{"compound": "wurtzite copper hydride", "method": "r²SCAN", "magnetic moment per atom [Bohr magnetons per atom]": 0.0}
{"compound": "Be3Te2Cl2", "space_group": "I-42d", "method": "r2SCAN+rVV10", "mean atomic volume [A^3/atom]": 23}
{"compound": "cadmium orthotellurate (Cd₃TeO₆)", "space_group": "R3̄, No. 148", "method": "r²SCAN", "ρ [g cm⁻³]": 6.88, "decomposition energy (negative if stable) [meV atom⁻¹]": -60, "cohesive energy of the solid [eV atom⁻¹]": 3.57}
{"compound": "Dy5Pd2Pb", "space_group": "I4/mcm", "method": "r²SCAN", "mean atomic volume [A^3/atom]": 26}
{"compound": "PbMgF6", "space_group": "R-3", "method": "r²SCAN", "magnetic moment per atom [Bohr magnetons per atom]": 0.0}
{"compound": "Lu2C", "space_group": "R-3m", "system": "(0001) surface", "method": "PBE", "E_surf [J/m²]": 0.9}
{"compound": "Ba2ZnGe2O7", "space_group": "P-421m", "method": "r²SCAN", "ρ [g cm⁻³]": 5.09, "decomposition energy (negative if stable) [meV atom⁻¹]": -22, "cohesive energy of the solid [eV atom⁻¹]": 5.15}
{"compound": "TiV₂Ru₅Ge₂", "space_group": "R3̄m, No. 166", "system": "(0001) surface plane", "method": "RPBE", "non-dissociative N₂ adsorption energy with the RPBE functional [eV]": -0.60}
{"compound": "Cs₂Zn(CO₃)₂", "space_group": "I4̄2d, No. 122", "method": "r²SCAN", "calculated energy gap [eV]": 4.3}
{"compound": "DyRh3B2", "space_group": "P6/mmm", "method": "r²SCAN", "mean atomic volume [A^3/atom]": 13}
{"compound": "Rb2UO4", "space_group": "I4/mmm", "method": "r²SCAN", "magnetic moment per atom [Bohr magnetons per atom]": 0.0}
{"compound": "YAlO3", "space_group": "Pnma", "method": "r²SCAN", "magnetic moment per atom [Bohr magnetons per atom]": 0.0}
{"compound": "Hg₃SiO₂F₆", "space_group": "P3̄m1, No. 164", "system": "(101̄1) surface plane", "method": "r2SCAN+rVV10", "electron affinity (semilocal DFT) [eV]": 5.98, "E_vac − E_VBM (semilocal DFT) [eV]": 8.44}
{"compound": "CaThCu₂Si₂", "space_group": "P3̄m1, No. 164", "system": "(0001) surface plane", "method": "r²SCAN", "E_vac − EF [eV]": 1.8}
{"compound": "K₂ZrBr₂Cl₄", "space_group": "P4/mnc, No. 128", "method": "r²SCAN", "r2SCAN electronic dielectric constant": 3.08}
{"compound": "YAu", "space_group": "Cmcm, No. 63", "system": "(111) surface plane", "method": "r2SCAN+rVV10", "E_surf [J/m²]": 1.2}
{"compound": "IrBe", "space_group": "Pm3̄m, No. 221", "system": "(310) surface plane", "method": "r²SCAN", "E_vac − EF [eV]": 4.7}
{"compound": "SrTh₂Au₂Si₄", "space_group": "P6̄m2, No. 187", "system": "(0001) surface plane", "method": "PBE", "E_surf [J/m²]": 1.0}
{"compound": "PrRh₃Ge₇", "space_group": "P4̄2₁m, No. 113", "method": "r²SCAN", "mean atomic volume [A^3/atom]": 18}
{"compound": "Tl₂CaO₄", "space_group": "Cmcm, No. 63", "method": "r²SCAN", "ρ [g cm⁻³]": 8.78, "decomposition energy (negative if stable) [meV atom⁻¹]": -1, "cohesive energy of the solid [eV atom⁻¹]": 4.01}
{"compound": "CaAuAl₂", "space_group": "Cmcm, No. 63", "system": "(010) surface plane", "method": "RPBE", "E_ads(N) from RPBE [eV]": -0.48}
{"compound": "CsPt2Sn2", "space_group": "I4/mmm", "system": "(001) surface, another cut", "method": "PBE", "E_surf [J/m²]": 0.3}
{"compound": "CuPN2", "space_group": "I-42d", "method": "r²SCAN", "rigidity modulus [GPa]": 108, "Young's modulus [GPa]": 278}
{"compound": "Sr3GaP3", "space_group": "Cmce", "method": "HSE06", "calculated Eg^dir [eV]": 1.40}
{"compound": "Ca₂Sc₃CO₄", "space_group": "I4/mmm, No. 139", "system": "(001) surface plane", "method": "r²SCAN", "E_vac − EF [eV]": 2.8}
{"compound": "Sr₃ThN₃", "space_group": "Pm3̄m, No. 221", "method": "r²SCAN", "magnetic moment per atom [Bohr magnetons per atom]": 0.1}
{"compound": "dibarium silicide (Ba₂Si)", "space_group": "Pnma, No. 62", "system": "(001) surface plane", "method": "PBE", "E_vac − EF [eV]": 2.1}
{"compound": "TlHf₂ZrS₆", "space_group": "Cm, No. 8", "method": "r²SCAN", "magnetic moment per atom [Bohr magnetons per atom]": 0.0}
{"compound": "Ti₃As₂S₆", "space_group": "R3̄m, No. 166", "method": "r2SCAN+rVV10", "ρ [g cm⁻³]": 3.68, "decomposition energy (negative if stable) [meV atom⁻¹]": 4, "cohesive energy of the solid [eV atom⁻¹]": 4.81, "DOS at EF [per eV per atom]": 0.22}
{"compound": "RaAl2Ge2", "space_group": "P-3m1", "method": "r²SCAN", "mean atomic volume [A^3/atom]": 26}
{"compound": "tetragonal cesium tin bromide", "method": "HSE06", "calculated energy gap [eV]": 0.9}
{"compound": "NaLiTiF₆", "space_group": "P312, No. 149", "method": "r2SCAN+rVV10", "remark": "or more", "conduction-band effective mass [m_e]": 50.00}